Relaxed structures from a DFT study of interstitial O near the interface of Al2SiO5 on GaN(0001)

They can include metastable forms and reference structures, such as a clean host or a free molecule. Learned potentials proposed many of the starting structures, and made any amorphous part.

A periodic cell (Al30Ga75H4N75O77Si15, charge -2), relaxed in r2SCAN:
276
Lattice="11.4785 0 0 -0.4415 11.47 0 0.5053 -0.5656 23.5528" pbc="T T T"
N 11.175 4.772 0.039
N 4.995 6.303 0.021
N 1.016 10.147 0.013
N 0.607 1.718 0.115
N 10.283 7.868 0.106
N 7.232 8.596 0.052
N 9.417 10.897 0.055
N 2.762 4.007 0.185
N 8.099 5.578 0.183
Ga 8.496 0.758 0.439
Ga 5.384 1.508 0.384
Ga 3.63 7.537 0.516
Ga 5.841 9.84 0.52
Ga 2.855 10.668 0.491
Ga 7.654 3.732 0.555
Ga 4.57 4.557 0.633
Ga 2.38 2.192 0.744
Ga 10.752 3.001 0.651
Ga 1.422 5.3 0.667
Ga 9.882 6.032 0.686
Ga 6.705 6.834 0.655
Ga 0.608 8.353 0.653
Ga 8.932 9.121 0.699
Ga -0.287 11.424 0.671
N 8.502 0.7 2.464
N 5.445 1.473 2.453
N 7.633 3.75 2.541
N 3.631 7.572 2.54
N 5.861 9.894 2.509
N 2.781 10.639 2.528
N 10.729 2.988 2.622
N 4.555 4.514 2.603
N 1.45 5.305 2.625
N 9.851 6.06 2.638
N 6.742 6.829 2.625
N 0.582 8.353 2.597
N 8.961 9.122 2.632
N -0.317 11.398 2.615
N 2.339 2.219 2.68
Ga 6.743 0.206 3.131
Ga 4.089 9.361 3.141
Ga 3.698 0.934 3.162
Ga 0.57 1.711 3.245
Ga 8.946 2.47 3.162
Ga 5.873 3.228 3.166
Ga 2.787 4.016 3.215
Ga 11.168 4.772 3.233
Ga 8.062 5.536 3.194
Ga 4.965 6.313 3.184
Ga 1.902 7.081 3.234
Ga 10.293 7.848 3.233
Ga 7.171 8.619 3.195
Ga 1.039 10.142 3.207
Ga 9.38 10.92 3.197
N 6.746 0.189 5.122
N 8.949 2.469 5.138
N 5.86 3.237 5.14
N 4.093 9.36 5.131
N 3.666 0.936 5.153
N 0.566 1.7 5.207
N 2.771 4.002 5.183
N 11.167 4.766 5.187
N 8.065 5.532 5.163
N 4.965 6.303 5.153
N 1.888 7.074 5.191
N 10.287 7.846 5.19
N 7.176 8.608 5.162
N 1.013 10.134 5.176
N 9.39 10.901 5.161
Ga 11.596 -0.083 5.816
Ga 8.505 0.694 5.779
Ga 5.419 1.458 5.77
Ga 2.344 2.211 5.799
Ga 10.712 2.978 5.783
Ga 7.623 3.739 5.766
Ga 4.539 4.518 5.775
Ga 1.456 5.281 5.799
Ga 9.838 6.047 5.771
Ga 6.728 6.813 5.765
Ga 3.663 7.584 5.79
Ga 0.578 8.358 5.817
Ga 8.942 9.116 5.786
Ga 5.845 9.879 5.773
Ga 2.782 10.63 5.801
N 8.517 0.686 7.741
N 5.402 1.464 7.729
N 10.715 2.975 7.742
N 7.619 3.731 7.729
N 4.523 4.513 7.736
N 9.846 6.04 7.722
N 6.718 6.801 7.727
N 3.661 7.57 7.744
N 8.941 9.099 7.749
N 5.838 9.873 7.741
N 11.581 -0.095 7.792
N 2.328 2.203 7.785
N 1.455 5.276 7.753
N 0.584 8.363 7.778
N 2.768 10.618 7.78
Ga 6.735 0.199 8.335
Ga 11.168 4.758 8.349
Ga 8.065 5.534 8.302
Ga 10.287 7.827 8.346
Ga 3.663 0.922 8.409
Ga 0.545 1.696 8.386
Ga 8.955 2.471 8.369
Ga 5.838 3.248 8.365
Ga 2.772 4.003 8.394
Ga 4.954 6.284 8.4
Ga 1.906 7.062 8.382
Ga 7.164 8.585 8.357
Ga 4.083 9.331 8.427
Ga 9.366 10.867 8.422
Ga 1.01 10.145 8.457
N 8.08 5.539 10.232
N 6.729 0.225 10.258
N 8.965 2.483 10.334
N 5.823 3.261 10.318
N 11.179 4.746 10.302
N 1.905 7.052 10.316
N 10.312 7.807 10.282
N 7.145 8.565 10.306
N 3.66 0.908 10.389
N 0.52 1.685 10.355
N 2.754 3.998 10.371
N 4.936 6.255 10.363
N 4.078 9.293 10.388
N 9.322 10.844 10.414
N 0.994 10.176 10.467
Ga 9.842 6.032 10.836
Ga 5.426 1.459 10.946
Ga 2.303 2.195 10.892
Ga 7.61 3.781 10.852
Ga 1.441 5.299 10.949
Ga 6.719 6.768 10.881
Ga 0.585 8.328 10.913
Ga 5.851 9.886 10.897
Ga 11.504 -0.071 11.046
Ga 8.452 0.708 10.963
Ga 10.717 2.995 10.975
Ga 8.918 9.001 10.999
Ga 4.511 4.502 11.064
Ga 3.637 7.516 11.125
Ga 2.822 10.584 11.123
H 9.005 8.559 12.463
O 5.98 10.417 12.595
O 7.581 3.799 12.701
O 9.793 5.646 12.674
O 6.794 6.332 12.655
O 0.937 8.232 12.704
O 8.369 1.082 12.829
O 5.485 1.803 12.811
O 2.257 2.051 12.755
O 1.179 5.441 12.844
O 11.111 0.353 12.9
O 11.122 3.13 12.881
O 4.16 4.132 12.939
O 3.552 7.043 12.901
O 3.272 10.416 12.898
Al 7.139 2.244 13.447
Al 0.635 1.752 13.54
Al 11.136 4.808 13.475
Al 8.191 5.404 13.48
Al 3.888 2.2 13.604
Al 2.171 6.569 13.825
Al 9.524 0.166 13.871
O 8.14 10.08 13.935
Si 6.451 10.07 14.062
Si 0.551 8.803 14.156
Al 6.336 7.005 14.257
O 10.486 8.893 14.43
Si 2.87 10.764 14.409
Si 4.276 4.715 14.484
O 8.12 7.002 14.54
O 5.919 8.622 14.505
O 1.342 10.161 14.504
O 3.518 0.862 14.666
Al 8.828 8.599 14.754
O 8.75 4.464 14.854
O 5.538 5.584 14.866
O 1.142 7.492 15.014
O 7.155 2.369 15.126
O 4.144 3.192 15.149
O 2.912 5.407 15.117
O 6.498 -0.339 15.179
O 0.854 1.697 15.198
O 11.188 5.227 15.227
O 9.72 0.764 15.436
O 3.563 10.248 15.864
Si 9.763 4.738 16.011
O 8.422 9.112 16.309
Al 11.538 6.748 16.384
Si 6.78 2.38 16.646
Al 1.113 1.03 16.721
Al 3.838 2.294 16.732
Al 5.192 11.019 16.675
O 5.42 1.432 16.873
O 10.062 3.384 16.858
O 9.68 6.138 16.879
Al 9.539 1.276 17.033
Al 2.652 4.937 17.038
O 0.787 10.724 16.961
O 1.543 3.52 17.153
O 11.124 8.248 17.165
O 2.783 1.028 17.332
O 6.575 3.817 17.292
O 1.407 6.202 17.385
Al 2.638 10.65 17.405
O 7.857 1.58 17.611
O 6.625 6.833 17.576
O 3.966 3.784 17.75
O 3.833 6.519 17.669
Si 8.093 9.654 17.739
O 6.488 10.118 17.77
Al 11.508 3.299 17.935
Si 0.365 9.439 17.889
O 11.24 1.412 17.954
O 9.391 -0.4 18.051
Al 8.342 6.779 18.087
O 1.986 9.021 18.127
O 4.184 10.778 18.234
Al 2.389 7.299 18.429
Si 5.28 6.853 18.451
Al 5.513 4.008 18.66
O 8.418 8.436 18.747
O 8.659 5.468 19.194
O 4.899 8.25 19.21
Al 5.395 9.999 19.228
O 11.162 10.032 19.181
Al 10.578 -0.087 19.343
O 11.16 4.368 19.252
O 9.158 2.769 19.401
O 5.415 5.568 19.481
Al 7.658 1.774 19.554
O 6.191 2.794 19.784
Si 9.587 4.314 19.751
O 7.131 0.121 20.032
O 2.037 6.834 20.005
O 10.005 0.585 20.78
O 5.364 9.957 21.044
O 1.459 -0.437 21.275
O 11.691 2.459 21.332
O 2.124 4.531 21.347
O 9.374 7.221 21.343
O 2.887 9.069 21.28
O 7.988 9.686 21.305
O 2.951 1.75 21.399
O 7.834 2.165 21.383
O 9.868 4.121 21.375
O 6.241 7.418 21.36
Al 9.715 2.181 21.504
Si 6.538 3.24 21.548
O 4.902 3.887 21.48
O 7.127 4.742 21.489
Al 5.602 5.722 21.505
Si 2.28 6.228 21.483
O 3.945 6.573 21.502
Al 4.556 8.363 21.51
O 0.21 8.604 21.453
Si 6.793 10.731 21.45
Al 11.705 4.241 21.632
O 0.349 6.059 21.559
Al 7.855 7.995 21.694
Al 1.267 1.168 21.812
Si 1.473 9.584 21.787
H 3.546 1.101 21.909
Al 3.329 3.398 21.906
Si 10.849 7.313 21.907
H 9.936 10.289 22.584
H 8.56 5.02 22.709
N 7.223 -0.348 23.212
N 6.37 2.761 23.383
N 2.302 6.494 23.396
N 4.132 0.427 23.508
N 9.543 1.959 23.463
N 4.609 8.741 23.468

A periodic cell (Al30Ga75H4N75O77Si15, charge -2), relaxed in r2SCAN:
276
Lattice="11.4785 0 0 -0.4415 11.47 0 0.5053 -0.5656 23.5528" pbc="T T T"
N 2.708 3.908 0.035
N 5 6.28 0.023
N 1.002 10.115 0.043
N 3.599 0.9 0.118
N 0.474 1.642 0.069
N 8.1 5.545 0.137
N 10.288 7.838 0.073
N 7.236 8.592 0.063
N 9.383 10.859 0.089
Ga 5.324 1.49 0.388
Ga 8.456 0.706 0.509
Ga 4.485 4.504 0.511
Ga 3.649 7.516 0.536
Ga 2.306 2.134 0.631
Ga 7.578 3.731 0.574
Ga 1.451 5.24 0.587
Ga 9.893 5.999 0.626
Ga 6.707 6.814 0.646
Ga 5.845 9.827 0.565
Ga 2.843 10.605 0.562
Ga 10.73 2.987 0.675
Ga 0.602 8.315 0.65
Ga 8.94 9.068 0.72
Ga -0.314 11.364 0.712
N 8.483 0.674 2.497
N 5.436 1.456 2.474
N 7.604 3.734 2.541
N 4.519 4.481 2.537
N 3.624 7.546 2.547
N 5.854 9.875 2.542
N 2.284 2.194 2.624
N 10.699 2.968 2.623
N 1.44 5.279 2.57
N 9.84 6.032 2.597
N 6.735 6.805 2.616
N 0.566 8.318 2.596
N 8.953 9.09 2.648
N 2.758 10.582 2.584
N -0.338 11.363 2.643
Ga 3.659 0.92 3.108
Ga 6.714 0.192 3.161
Ga 0.548 1.688 3.246
Ga 8.917 2.457 3.174
Ga 5.832 3.216 3.156
Ga 2.761 3.977 3.171
Ga 11.163 4.758 3.211
Ga 8.057 5.519 3.186
Ga 4.95 6.265 3.153
Ga 1.891 7.044 3.218
Ga 10.283 7.809 3.232
Ga 7.16 8.591 3.208
Ga 4.081 9.328 3.172
Ga 1.017 10.101 3.233
Ga 9.362 10.888 3.223
N 6.728 0.176 5.143
N 3.64 0.925 5.135
N 8.929 2.457 5.144
N 5.839 3.229 5.136
N 4.952 6.282 5.135
N 0.541 1.684 5.21
N 2.75 3.985 5.157
N 11.152 4.753 5.172
N 8.056 5.518 5.157
N 1.873 7.055 5.182
N 10.273 7.826 5.192
N 7.164 8.591 5.173
N 4.082 9.341 5.156
N 0.989 10.113 5.198
N 9.37 10.885 5.182
Ga 11.578 -0.098 5.831
Ga 8.486 0.684 5.794
Ga 5.389 1.448 5.762
Ga 2.325 2.197 5.787
Ga 10.694 2.969 5.784
Ga 7.601 3.73 5.766
Ga 4.514 4.504 5.764
Ga 1.442 5.263 5.789
Ga 9.825 6.031 5.775
Ga 6.711 6.794 5.76
Ga 3.649 7.56 5.787
Ga 0.564 8.336 5.825
Ga 8.93 9.096 5.797
Ga 5.834 9.865 5.788
Ga 2.764 10.622 5.797
N 5.383 1.459 7.729
N 10.697 2.974 7.747
N 7.604 3.73 7.731
N 4.505 4.511 7.73
N 1.438 5.273 7.748
N 9.833 6.038 7.729
N 6.705 6.797 7.724
N 3.647 7.561 7.745
N 11.565 -0.1 7.809
N 8.499 0.686 7.754
N 2.307 2.2 7.781
N 0.569 8.356 7.79
N 8.931 9.095 7.761
N 5.829 9.87 7.753
N 2.748 10.614 7.785
Ga 6.717 0.199 8.348
Ga 8.051 5.533 8.307
Ga 3.642 0.92 8.406
Ga 0.526 1.693 8.392
Ga 8.937 2.471 8.38
Ga 5.821 3.245 8.358
Ga 2.755 4 8.385
Ga 11.155 4.758 8.354
Ga 4.944 6.279 8.398
Ga 1.892 7.057 8.387
Ga 10.275 7.825 8.365
Ga 7.154 8.58 8.363
Ga 4.07 9.328 8.42
Ga 9.347 10.868 8.436
Ga 0.993 10.138 8.472
N 8.069 5.552 10.24
N 6.711 0.233 10.278
N 8.945 2.491 10.349
N 5.811 3.267 10.311
N 11.167 4.758 10.312
N 1.895 7.059 10.325
N 10.302 7.819 10.308
N 7.139 8.572 10.308
N 3.636 0.915 10.388
N 0.499 1.691 10.367
N 2.741 4.006 10.362
N 4.935 6.262 10.364
N 4.069 9.302 10.38
N 9.3 10.861 10.425
N 0.974 10.175 10.502
Ga 9.828 6.044 10.848
Ga 5.4 1.471 10.944
Ga 2.285 2.206 10.887
Ga 7.593 3.796 10.855
Ga 6.712 6.783 10.894
Ga 0.578 8.324 10.949
Ga 5.841 9.889 10.902
Ga 8.432 0.719 10.996
Ga 10.697 3.008 10.978
Ga 4.498 4.509 11.047
Ga 1.435 5.303 10.955
Ga 8.902 9.021 11.02
Ga 11.476 -0.061 11.069
Ga 3.637 7.529 11.115
Ga 2.814 10.591 11.122
H 8.998 8.657 12.5
O 6.018 10.362 12.611
O 7.557 3.852 12.703
O 9.79 5.689 12.697
O 6.833 6.43 12.686
O 5.445 1.832 12.802
O 2.223 2.114 12.751
O 0.94 8.175 12.762
O 11.058 0.394 12.926
O 8.332 1.118 12.87
O 11.096 3.169 12.886
O 4.159 4.175 12.92
O 1.191 5.461 12.855
O 3.559 7.097 12.895
O 3.312 10.411 12.885
Al 7.09 2.294 13.438
Al 0.608 1.788 13.518
Al 11.143 4.846 13.476
Al 8.186 5.455 13.502
Al 3.857 2.255 13.615
Al 2.146 6.669 13.798
Al 9.483 0.234 13.957
O 8.132 10.128 14.031
Si 6.444 10.104 14.108
Si 0.539 8.83 14.189
Al 6.351 7.061 14.302
O 1.319 10.221 14.414
Si 2.867 10.793 14.374
Si 4.27 4.774 14.456
O 10.481 8.91 14.477
O 3.45 0.891 14.618
O 8.127 7.067 14.618
O 5.935 8.67 14.629
O 5.556 5.61 14.848
O 8.741 4.5 14.868
Al 8.827 8.666 14.873
O 7.026 2.467 15.105
O 4.061 3.267 15.148
O 2.946 5.536 15.095
O 1.144 7.555 15.089
O 6.449 -0.259 15.167
O 0.765 1.696 15.188
O 11.208 5.248 15.24
O 9.662 0.81 15.545
O 3.533 10.274 15.836
Si 9.775 4.763 16.003
O 8.623 9.298 16.429
Al 0.092 6.753 16.454
Al 1.006 0.778 16.571
Si 6.595 2.44 16.609
Al 5.605 -0.343 16.676
O 5.22 1.53 16.836
Al 3.539 2.423 16.782
O 10.128 3.364 16.78
O 1.79 3.511 16.905
O 9.713 6.132 16.91
O 0.736 10.535 16.852
Al 2.79 5.068 16.981
Al 9.432 1.454 17.112
O 2.637 0.959 17.282
O 6.537 3.87 17.301
O 1.472 6.196 17.42
O 11.139 8.14 17.423
Al 2.638 10.634 17.389
O 7.658 1.557 17.533
O 6.735 6.82 17.637
Al 0.252 3.229 17.654
O 3.898 6.586 17.658
O 3.957 3.878 17.807
O 6.524 10.162 17.784
O 11.32 1.391 17.882
Si 8.139 9.734 17.856
Si 0.377 9.413 17.987
Al 8.437 6.742 18.208
O 2.016 9.053 18.2
O 4.191 10.808 18.212
O 9.344 -0.252 18.277
Si 5.357 6.896 18.46
Al 2.444 7.328 18.468
Al 5.491 4.057 18.682
O 8.443 8.45 18.808
O 11.316 4.142 19.052
O 9.186 2.55 19.172
O 8.856 5.31 19.198
O 4.955 8.296 19.181
Al 5.409 10.041 19.221
O 11.225 10.207 19.201
Al 10.74 0.17 19.28
Al 7.554 1.758 19.447
O 5.449 5.62 19.497
Si 9.774 4.068 19.582
O 6.18 2.837 19.766
O 7.107 0.121 20.036
O 2.059 6.932 20.053
O 10.658 0.89 20.928
O 3.871 1.705 20.98
H 3.492 0.832 21.099
O 5.366 9.966 21.055
O 10.139 3.762 21.2
O 1.696 -0.406 21.284
O 7.811 2.132 21.291
O 1.295 2.603 21.315
O 2.284 4.696 21.316
O 9.376 7.299 21.308
O 8.023 9.789 21.338
O 6.304 7.443 21.364
O 2.939 9.032 21.353
Si 6.427 3.231 21.51
O 4.856 3.964 21.496
O 7.143 4.69 21.483
Al 5.635 5.722 21.512
O 0.232 5.99 21.469
Si 2.439 6.307 21.491
O 4.049 6.659 21.504
O 0.243 8.616 21.452
Si 6.756 10.758 21.482
Al 0.473 4.205 21.591
Al 4.62 8.392 21.575
Al 9.517 2.141 21.654
Al 3.203 3.169 21.655
Al 7.885 8.072 21.705
Al 0.862 1.007 21.763
Si 1.528 9.572 21.821
Si 10.862 7.295 21.86
H 9.891 10.213 22.622
H 8.481 4.988 22.665
N 7.196 -0.348 23.24
N 6.344 2.717 23.337
N 2.32 6.495 23.375
N 9.486 1.925 23.507
N 11.684 4.157 23.539
N 4.632 8.722 23.515

A periodic cell (Al30Ga75H4N75O77Si15, charge -2), relaxed in r2SCAN:
276
Lattice="11.4785 0 0 -0.4415 11.47 0 0.5053 -0.5656 23.5528" pbc="T T T"
N 3.663 0.949 0.031
N 11.178 4.771 0.024
N 5.002 6.306 0.018
N 1.016 10.144 0.015
N 9.424 10.896 0.047
N 0.62 1.723 0.098
N 10.279 7.864 0.103
N 7.235 8.598 0.051
N 2.775 4.017 0.156
N 8.099 5.58 0.181
Ga 8.512 0.756 0.437
Ga 5.462 1.526 0.428
Ga 7.659 3.737 0.547
Ga 3.63 7.527 0.502
Ga 5.845 9.834 0.517
Ga 2.837 10.579 0.544
Ga 10.758 2.999 0.623
Ga 4.565 4.562 0.615
Ga 1.428 5.296 0.64
Ga 0.599 8.344 0.648
Ga 2.351 2.24 0.713
Ga 9.887 6.025 0.674
Ga 6.709 6.835 0.651
Ga 8.936 9.121 0.694
Ga -0.282 11.438 0.651
N 5.444 1.468 2.446
N 8.505 0.698 2.46
N 7.636 3.747 2.536
N 3.633 7.571 2.534
N 5.862 9.893 2.507
N 2.785 10.637 2.533
N 10.735 2.986 2.606
N 4.559 4.514 2.594
N 1.455 5.301 2.61
N 9.854 6.058 2.63
N 6.745 6.829 2.621
N 0.584 8.351 2.594
N 8.964 9.123 2.628
N -0.312 11.399 2.604
N 2.353 2.214 2.651
Ga 6.751 0.199 3.131
Ga 4.098 9.351 3.147
Ga 3.697 0.936 3.173
Ga 0.576 1.712 3.227
Ga 8.954 2.471 3.153
Ga 5.876 3.235 3.161
Ga 2.791 4.017 3.202
Ga 11.174 4.769 3.219
Ga 8.066 5.536 3.187
Ga 4.968 6.311 3.176
Ga 1.904 7.075 3.224
Ga 10.294 7.844 3.227
Ga 7.176 8.617 3.191
Ga 1.03 10.139 3.205
Ga 9.386 10.92 3.191
N 6.748 0.189 5.117
N 3.669 0.935 5.149
N 8.953 2.468 5.129
N 5.862 3.234 5.132
N 4.968 6.302 5.146
N 4.095 9.359 5.13
N 0.573 1.7 5.192
N 2.773 3.999 5.171
N 11.171 4.765 5.176
N 8.068 5.531 5.157
N 1.89 7.072 5.183
N 10.289 7.845 5.184
N 7.179 8.608 5.157
N 1.016 10.133 5.171
N 9.394 10.9 5.155
Ga 0.121 -0.081 5.81
Ga 8.51 0.695 5.773
Ga 5.423 1.459 5.769
Ga 2.345 2.212 5.797
Ga 10.717 2.978 5.773
Ga 7.627 3.738 5.759
Ga 4.54 4.517 5.769
Ga 1.459 5.279 5.791
Ga 9.841 6.045 5.764
Ga 6.73 6.812 5.76
Ga 3.664 7.58 5.786
Ga 0.58 8.355 5.811
Ga 8.945 9.116 5.78
Ga 5.849 9.877 5.771
Ga 2.784 10.627 5.8
N 8.52 0.686 7.734
N 5.403 1.464 7.725
N 10.719 2.974 7.732
N 7.621 3.73 7.721
N 4.525 4.512 7.729
N 1.459 5.275 7.745
N 9.849 6.038 7.714
N 6.72 6.801 7.721
N 3.663 7.569 7.739
N 8.943 9.099 7.743
N 5.841 9.872 7.737
N 11.584 -0.094 7.784
N 2.332 2.202 7.78
N 0.587 8.363 7.771
N 2.771 10.618 7.776
Ga 6.738 0.199 8.33
Ga 11.172 4.757 8.343
Ga 8.068 5.533 8.296
Ga 10.289 7.826 8.339
Ga 3.665 0.921 8.409
Ga 0.547 1.696 8.382
Ga 8.959 2.472 8.363
Ga 5.841 3.248 8.362
Ga 2.775 4.003 8.391
Ga 4.956 6.283 8.396
Ga 1.908 7.06 8.378
Ga 7.167 8.584 8.353
Ga 4.086 9.329 8.424
Ga 9.369 10.867 8.416
Ga 1.011 10.145 8.452
N 8.082 5.539 10.226
N 6.732 0.226 10.251
N 0.523 1.686 10.349
N 8.968 2.483 10.327
N 5.825 3.261 10.314
N 11.182 4.745 10.296
N 1.906 7.052 10.311
N 10.314 7.807 10.274
N 7.147 8.565 10.301
N 3.662 0.906 10.388
N 2.757 3.999 10.367
N 4.937 6.254 10.358
N 4.08 9.291 10.383
N 9.325 10.845 10.407
N 0.996 10.176 10.459
Ga 7.612 3.781 10.849
Ga 9.844 6.032 10.83
Ga 5.43 1.459 10.944
Ga 2.305 2.196 10.889
Ga 1.442 5.299 10.948
Ga 6.72 6.767 10.875
Ga 0.585 8.328 10.907
Ga 5.854 9.887 10.893
Ga 11.507 -0.07 11.041
Ga 8.455 0.709 10.956
Ga 10.72 2.996 10.972
Ga 8.921 9.002 10.993
Ga 4.512 4.503 11.064
Ga 3.637 7.515 11.123
Ga 2.824 10.581 11.123
H 9.009 8.559 12.457
O 6.79 6.324 12.647
O 5.982 10.428 12.587
O 2.256 2.055 12.75
O 7.587 3.798 12.697
O 9.794 5.647 12.667
O 0.934 8.238 12.696
O 8.372 1.083 12.82
O 5.489 1.807 12.807
O 1.179 5.441 12.841
O 11.117 0.355 12.894
O 11.122 3.131 12.876
O 4.16 4.132 12.938
O 3.551 7.036 12.897
O 3.268 10.391 12.896
Al 7.144 2.244 13.446
Al 0.637 1.755 13.54
Al 11.134 4.81 13.475
Al 8.193 5.403 13.476
Al 3.89 2.199 13.6
Al 2.174 6.563 13.827
Al 9.527 0.166 13.861
O 8.142 10.081 13.928
Si 6.452 10.072 14.054
Al 6.333 7.003 14.246
Si 0.551 8.803 14.151
O 10.485 8.886 14.423
Si 2.87 10.757 14.405
Si 4.277 4.713 14.487
O 8.116 7 14.527
O 5.916 8.623 14.484
O 1.339 10.161 14.507
O 3.522 0.854 14.645
Al 8.826 8.595 14.743
O 8.764 4.469 14.848
O 5.537 5.586 14.864
O 1.148 7.494 15.007
O 7.168 2.371 15.124
O 4.151 3.187 15.146
O 2.91 5.4 15.121
O 6.5 -0.34 15.173
O 0.86 1.716 15.197
O 11.193 5.239 15.224
O 9.726 0.776 15.419
O 3.563 10.251 15.862
Si 9.769 4.752 16.011
O 8.403 9.09 16.299
Al 11.537 6.764 16.379
Si 6.799 2.385 16.647
Al 1.129 1.079 16.733
Al 3.87 2.307 16.74
Al 5.195 11.02 16.671
O 5.44 1.436 16.871
O 10.065 3.409 16.871
O 9.681 6.158 16.871
Al 9.547 1.261 17.023
Al 2.636 4.935 17.045
O 0.792 10.762 16.971
O 11.132 8.274 17.146
O 1.524 3.52 17.181
O 2.804 1.05 17.32
O 6.58 3.824 17.285
O 1.402 6.211 17.386
Al 2.641 10.67 17.404
O 7.875 1.586 17.612
O 6.619 6.859 17.582
O 3.97 3.808 17.737
O 3.831 6.555 17.682
Si 8.09 9.657 17.725
O 6.489 10.128 17.765
Si 0.366 9.464 17.881
O 9.403 -0.406 18.015
O 11.231 1.423 17.96
Al 11.488 3.31 17.971
Al 8.341 6.802 18.08
O 1.984 9.039 18.122
O 4.189 10.789 18.229
Al 2.379 7.317 18.429
Si 5.277 6.881 18.463
Al 5.52 4.026 18.654
O 8.424 8.454 18.746
O 8.665 5.505 19.196
O 4.913 8.278 19.242
Al 5.406 10.044 19.241
O 11.154 10.038 19.178
Al 10.567 -0.084 19.334
O 11.161 4.38 19.297
O 9.139 2.814 19.402
O 5.416 5.585 19.48
Al 7.673 1.776 19.559
O 6.2 2.808 19.773
Si 9.571 4.345 19.773
O 7.106 0.119 20.018
O 2.031 6.868 20.012
O 9.884 0.596 20.716
O 5.358 9.981 21.067
O 1.371 -0.439 21.309
O 2.91 1.798 21.337
O 11.623 2.43 21.345
O 2.124 4.548 21.344
O 9.37 7.226 21.342
O 2.888 9.121 21.283
O 7.983 9.689 21.306
O 7.818 2.164 21.386
O 9.85 4.14 21.393
O 6.238 7.424 21.364
Si 6.798 10.743 21.448
Al 9.712 2.184 21.496
Si 6.528 3.251 21.529
O 4.907 3.908 21.483
O 7.131 4.749 21.487
Al 5.598 5.726 21.502
Si 2.274 6.229 21.478
O 3.94 6.59 21.5
Al 4.551 8.372 21.48
O 0.214 8.594 21.455
Al 11.704 4.229 21.598
O 0.343 6.056 21.555
Al 7.851 7.998 21.691
Al 1.352 1.215 21.763
Al 3.323 3.351 21.84
Si 1.456 9.598 21.78
Si 10.847 7.307 21.903
H 4.023 0.469 22.57
H 9.946 10.287 22.576
H 8.561 5.019 22.706
N 7.231 -0.345 23.217
N 6.368 2.761 23.385
N 2.3 6.499 23.394
N 9.539 1.956 23.46
N 4.614 8.733 23.466
